Simulation summary

According to PBEsol on HSE06 geometries, a pair made of fluorine substituting for oxygen and a missing zinc atom in wurtzite ZnO (P6_3mc) (charge +1, spin 1, about Cs symmetry, nucleus: Zn with 4 O at 1.94 to 2.00 Å, 2.0 Å from the atom with the most spin, mean of 2 alike) has a ⁶⁷Zn quadrupolar coupling constant CQ of 11.4 MHz and a N↑ − N↓ in the atom's Voronoi cell of 0.016 electrons.

According to DD-PBE0 on HSE06 geometries, manganese substituting for gallium in InGaZnO4 (P2/m) (Ga and Zn ordered in rows, charge +1, spin 3/2, about Cs symmetry, nucleus: Zn with 4 O at 1.96 to 2.04 Å, 3.36 Å from the atom with the most spin, mean of 2 alike) has a ⁶⁷Zn quadrupolar coupling constant CQ of 12.4 MHz and a N↑ − N↓ in the atom's Voronoi cell of 0.001 electrons.